{"formula": "Cd₂MnO₄", "sg": "Pbam", "case": "element: Mn", "xc": "r2SCAN+U+V", "mean U by linear response in r2SCAN [eV]": 7.28, "mean V to the ligands by linear response in r2SCAN [eV]": 1.16}